{"formula": "monoclinic ReRh₆Ir₄", "sg": "C2/m", "xc": "r2SCAN", "formation energy from the elements [eV/atom]": -0.09}
{"formula": "rhombohedral CaZnO₂", "sg": "R3̄m", "xc": "r2SCAN", "formation energy from the elements [eV/atom]": -2.33}
{"formula": "orthorhombic CsRbNb₂N₄", "sg": "Pbca", "xc": "r2SCAN", "formation energy from the elements [eV/atom]": -1.00}
{"formula": "InAlO3", "sg": "P63/mmc", "xc": "r²SCAN+rVV10", "formation energy from the elements [eV/atom]": -2.61}